Compound & System & Theory & Remark & Activation barrier from the separately adsorbed reactants [eV] \\
\hline
Rh(100) surface reaction Rh(cod)* + O* → Rh(cyclo[CH$_2$CH$_2$CHCHCH$_2$CHCHCH])* + OH* & cod: 1,5-cyclooctadiene & RPBE//rev-vdW-DF2 & - & 1.21 \\
surface reaction of acac ligands with adsorbed H$_2$O to adsorbed Hacac and OH on Ir(100) & Hacac: acetylacetone (enol), acac: acetylacetonate & optB88-vdW//rev-vdW-DF2 & the same calculation in rev-vdW-DF2 missed its lab check & 0.59 \\
the reaction Ru(dmpd)2* + O* → Ru(CH3C(CH)CHC(CH2)CH3)(dmpd)* + OH* on Ru(10-15) precovered with 5.9 O per nm² & 1.69 nm² cell, dmpd: 2,4-dimethylpentadienyl & r²SCAN+rVV10//rev-vdW-DF2 & the same calculation in rev-vdW-DF2 missed its lab check on clean surfaces' barriers; the layer rearranges into a higher form than its reference, and a lower one may exist; the search may have missed a lower arrangement of the layer & 1.77 \\
reaction of adsorbed MoI$_4$ with adsorbed Si to give adsorbed MoI$_3$ and adsorbed SiI on Mo(110) pre-covered with 10.7 Si atoms per nm² & cell cross-section 1.12 nm^2 & optB88-vdW//rev-vdW-DF2 & the same calculation in rev-vdW-DF2 missed its lab check on clean surfaces' barriers; an adsorbed state may be short-lived; a lower path, on which other bonds change too, may exist & 0.64 \\